Task: estimate the scattering in proportion to the density of states in r2SCAN with spin-orbit coupling result for rhombohedral KLi$_3$TiSe$_4$ (space group R3m) (temperature: 600, doping: 21).
Answer: Seebeck coefficient with 10²¹ electrons per cm³ at 600 K, with scattering in proportion to the density of states -179 μV/K and Seebeck coefficient with 10²¹ holes per cm³ at 600 K, with scattering in proportion to the density of states 145 μV/K